With HSE, we obtain for a two-dimensional crystal of trigonal Si2Te3 (space group P-31m, no. 162) (2 ML) a DOS within ~0.2 eV of EF of 0.325 states/eV per atom.
Calculations on orthorhombic W2Ru2CoPdSi6 (space group Fmm2, no. 42) with RPA@r2SCAN yield a mixing enthalpy with respect to Pmm2 WRuCoSi3 and Pmm2 WRuPdSi3 of -8.351 meV/atom.
With r²SCAN, we obtain for the (100) surface of Cs2SnCl2I2 (space group I4/mmm) (5.5 Å film) an ionization potential (IP) of 5.3 eV.
With optB86b-vdW, we obtain for Pb2CdSTe2 (space group P-3m1) (remark: doubtful: it includes the strain energy of another functional's geometry) a formation energy of -0.4 eV/atom.
Calculations on the (001) facet of monoclinic AgBO2 (space group C2/c, no. 15) (t_film = 11.4 Å) with r²SCAN yield an ionization potential (IP) of 6.6 eV.
Calculations on the point defect Si_N (next to 2 Ge and 1 Hf) in monoclinic HfGeN2O (space group Cm, no. 8) (substituted fraction x = 1/14) with SOGGA11 yield a total spin magnetic moment of the cell of 1 Bohr magnetons and a largest on-site spin moment of 0.258 Bohr magnetons.
With HISS+SOC, we obtain for a two-dimensional crystal of monoclinic MgSnAt4 (space group C2/m, no. 12) (2 ML) an ionization potential (IP) of 5.1 eV.
With r²SCAN, we obtain for the point defect Br_O (site 4 of 4) in monoclinic Ba2VO4 (space group P2_1/c, no. 14) (substituted fraction x = 1/16) a calculated gap between the highest occupied and lowest unoccupied levels of 0.437 eV.
Calculations on the (100) facet of tetragonal LaIrSbO (space group P4/nmm, no. 129) (t_film = 8.4 Å) with vdW-DF-C09 yield a DOS within ~0.2 eV of EF of 0.240 states/eV per atom.
With r²SCAN, we obtain for the (110) facet of tetragonal Mo5Pt4 (space group I4/mmm, no. 139) (t_film = 5.9 Å) a DOS within ~0.2 eV of EF of 0.845 states/eV per atom.
With r²SCAN, we obtain for a neutral Te vacancy (site 5 of 6) in a sheet of Bi5SbSe3Te6 (30-atom cell) (remark: doubtful) an electron affinity χ of 4.5 eV.
With r2SCAN+SOC, we obtain for 1T-TaS2 (remark: doubtful: the cell's symmetry or starting geometry may have kept it from a lower structure) a DOS within ~0.4 eV of EF of 0.463 states/eV per atom.
With GGA-PBEsol, we obtain for monoclinic Co2Ag2Cu3 (space group C2/m, no. 12) a shortest interatomic contact of 2.279 Å.
Calculations on a neutral P interstitial in In2Ga2PSb3 (space group P3m1) (32-atom cell) with HSE yield a calculated gap between the highest occupied and lowest unoccupied levels of 0.000 eV.
With vdW-DF2, we obtain for the point defect Se_Si (site 3 of 3) in orthorhombic BaSi2 (substituted fraction x = 1/16) a calculated widest gap in the density of states around EF of 0.601 eV and a calculated gap between the highest occupied and lowest unoccupied levels of 0.601 eV. Measurements on undoped BaSi2 (orthorhombic, BaSi2 type, Pnma) find a band gap of 1.3 eV (300 K, indirect; one of two listed values).
Calculations on the point defect Co_Fe in rhombohedral MnFeIrAl (space group R3m, no. 160) (substituted fraction x = 1/8) with GGA-PBEsol (remark: doubtful) yield a DOS within ~0.4 eV of EF of 0.693 states/eV per atom, a DOS spin polarization near EF of -1.80 %, a total spin magnetic moment of the cell of 0.482 Bohr magnetons and a largest on-site spin moment of 2.880 Bohr magnetons.